Compound	Symmetry	System	expt.	Method	Remark	Formation energy per atom [eV per atom]
YNbN2	P3m1	P3m1 order with 12% unlike pairs	-	r2SCAN	-	-1.5
Sr3Ag4Si2	C2/m	-	-	optB88-vdW	doubtful: it includes the strain energy of another functional's geometry	-0.4
P2S3O2	C2/c, no. 15	-	-	r2SCAN+D3(BJ)	-	-0.3
Hf4SiC3	P6_3/mmc, no. 194	-	-	PBEsol	-	-0.9
Zr2PtSi2	Immm, no. 71	-	-	PBEsol	-	-1.1
Ge2Hg2STe3	P4/mmm, no. 123	-	-	vdW-DF2	-	0.0
WGeO4	P-421m	-	-	r2SCAN	-	-1.8
LaPt4CuGa2	C2/m, no. 12	-	-	r2SCAN	-	-0.8
Sc4SnAsTe2	P2/m	-	-	HSE06	-	-1.3
NiAuSn	I4/mmm, no. 139	-	-	OFR2	doubtful: it includes the strain energy of another functional's geometry	-0.1
Na2CuBi3ZrS8	C2/m, no. 12	-	-	PET-OMat-S (machine-learned potential)	-	-0.7
Sc9In3N2	P-3m1	-	-	PET-MAD-S 1.6 (machine-learned potential)	-	-1.0
PtPdGeSi	Pm	-	-	WC	doubtful: it includes the strain energy of another functional's geometry	-0.6
MnIrCoGe	F-43m, no. 216	-	-	RPA@PBEsol	doubtful: it includes the strain energy of another functional's geometry	-0.3
Sc3PtAu2	P4/mmm, no. 123	-	-	MACE-MPA-0 (machine-learned potential)	-	-0.9
PtNi15	P-6m2, no. 187	-	-	LDA	doubtful: it includes the strain energy of another functional's geometry	0.0
UCo4Al	F-43m, no. 216	-	-	rMS-RPBEl	-	-0.2
Pd4Sn2BiSb	F222, no. 22	-	-	HSE06	doubtful: it includes the strain energy of another functional's geometry	-0.3
SrAu3Ge	P4/nmm	-	-	PBEsol	-	-0.5
Zr6IrCo	I4/mmm, no. 139	-	-	PBEsol	-	-0.3
Zr3Mn2Pd	P4/mmm, no. 123	-	-	BEEF-vdW	doubtful: it includes the strain energy of another functional's geometry	-0.3
Ir2GaB	Cmcm, no. 63	-	-	PBEsol	-	-0.3
WO3	P-42_1m, no. 113	-	WO3 (P21/c): formation enthalpy = -2.1839 eV/atom (298 K, yellow form)	PBEsol	-	-2.2
Ca2LaAg2Al7	R-3m, no. 166	-	-	AM05	doubtful: it includes the strain energy of another functional's geometry	-0.4
SiO2	I4_1/amd, no. 141	-	SiO2 (alpha, P3121): formation enthalpy = -3.1471 eV/atom (298 K)	SevenNet-l3i5+D3(BJ) (machine-learned potential)	-	-2.6
Co4RuNi	P-6m2, no. 187	-	-	MACE-MPA-0 (machine-learned potential)	-	0.1
MnGa2	P4/mmm, no. 123	-	-	PBEsol	-	-0.2
Pb2SnS2Te	I4/mmm, no. 139	-	-	PBEsol	-	-0.4
FeNiHf2O6	R3, no. 146	-	-	SCAN	doubtful: it includes the strain energy of another functional's geometry	-2.8
V7Co	Pm-3, no. 200	-	-	RPA@r2SCAN	-	-0.1
BaZn2Si	R3m, no. 160	-	-	HSE06	-	-0.2
Ni3CoSn3	Cm, no. 8	-	-	HSE06	doubtful: it includes the strain energy of another functional's geometry	-0.1